Calculated properties

Crystal & Space group & System & Method & Result \\
\hline
SmO & Fm-3m & - & DFT (PBEsol) & density of states N(E) averaged over approximately E_F ± 0.2 eV 3.677 states/eV per atom; avg. Fermi velocity v_F 0.557 10⁵ m/s; DOS spin polarization near E_F 95.96 %; largest single-site spin moment (m_max) 5.630 μB \\
SnCuO₃ & R32 & - & DFT (PBEsol) & density of states N(E) averaged over approximately E_F ± 0.2 eV 0.505 states/eV per atom; DOS spin polarization near E_F -96.25 %; largest single-site spin moment (m_max) 0.612 μB \\
cubic Pt₃Al & - & at the lattice parameters of FePt₃ & optB88-vdW & density of states N(E) averaged over approximately E_F ± 0.2 eV 0.716 states/eV per atom; avg. Fermi velocity v_F 3.898 10⁵ m/s \\
Fe₃NiN & Pm-3m & - & WC & density of states N(E) averaged over approximately E_F ± 0.2 eV 1.000 states/eV per atom; DOS spin polarization near E_F -53.89 %; largest single-site spin moment (m_max) 2.160 μB \\
Ni4ZnAl3 & P4/mmm & - & DFT (PBEsol) & density of states N(E) averaged over approximately E_F ± 0.2 eV 0.470 states/eV per atom \\
A15 AlMo₃ & Pm-3n & -1.2% (001) biaxial strain & DFT (PBEsol) & density of states N(E) averaged over approximately E_F ± 0.2 eV 0.408 states/eV per atom; energy difference ΔE with respect to the unstrained lattice 7.380 meV per atom; average in-plane normal stress (+ tensile, − compressive) -6.556 GPa \\
MoWSiN & Pmm2 & - & LDA (VWN) & density of states N(E) averaged over approximately E_F ± 0.2 eV 0.424 states/eV per atom; avg. Fermi velocity v_F 3.676 10⁵ m/s \\
NiCoSi₄ & R-3m & [0001] axis strained uniaxially by -1.5% & DFT (PBEsol) & density of states N(E) averaged over approximately E_F ± 0.2 eV 0.177 states/eV per atom; energy difference ΔE with respect to the unstrained lattice 2.696 meV per atom; stress along the uniaxial loading direction (positive for tension) -4.414 GPa \\